Simulation summary

Crystal; Space group; System; Theory; Remark; Result
Ba2TiRuO6; P4/mmm; -; r2SCAN; doubtful; volume 12.8 Å³ per atom
Sc2TiGeO7; Cmc21; -; PBE; doubtful; hole mass (harmonic mean over directions) 6.872 m_e
hexagonal NbB2; -; -; PBE; -; "density of states within about 0.2 eV of the Fermi level 0.334 states/eV per atom; mean Fermi velocity 8.277 10⁵ m/s"
GaGeSbTe4; I-4m2; -; HSEsol; -; calculated band gap 0.00 eV
Na2In2S3; C2/m; -; PBE; -; volume 25.5 Å³ per atom
SiC; P63mc; under biaxial strain of -0.8% in the (0001) plane; PET-OMAD-S (machine-learned potential); -; "energy relative to the unstrained cell 2.405 meV/atom; mean in-plane stress, positive in tension -4.718 GPa"
NiCo2B; Pnma; +1.5% biaxial strain in the (001) plane; PBEsol; -; magnetic moment 0.62 μB per atom
Pb3Si5; Pmm2; -; PBEsol; -; volume 26.6 Å³ per atom
PtPdNi2Si4; Pm; -; RPBE; -; volume 14.0 Å³ per atom
Hg2SbBr; P3m1; in the unit cell of Hg2BiBr; PBE; -; "density of states within about 0.2 eV of the Fermi level 0.358 states/eV per atom; mean Fermi velocity 6.404 10⁵ m/s"
Ir2NiCuAl4; Cmmm; +1.2% axial strain in the [010] direction; PBE; -; "density of states within about 0.2 eV of the Fermi level 0.329 states/eV per atom; energy relative to the unstrained cell 0.690 meV/atom; uniaxial stress, positive in tension 1.211 GPa"
TaNbCN; P-6m2; under biaxial strain of -2% in the (0001) plane; PET-MAD-S 1.6 (machine-learned potential); -; "energy relative to the unstrained cell 15.94 meV/atom; mean in-plane stress, positive in tension -11.72 GPa"
LiBi; P4/mmm; under an applied pressure of 2 GPa; r2SCAN; doubtful; lowest optical phonon at the zone centre (negative if imaginary) 185.7 cm⁻¹
Ba2BiTaO6; P4/mmm; -; PBE; -; density of states within about 0.2 eV of the Fermi level 0.098 states/eV per atom
ordered NiSi0.25Ge0.75; Cm; -; PBEsol; -; mean distance from the Ni site to its 10 nearest neighbours 2.468 Å
ZrN; P63/mmc; +1% strain along the [0001] axis, no transverse cell relaxation; LDA; doubtful; mean Fermi velocity 4.708 10⁵ m/s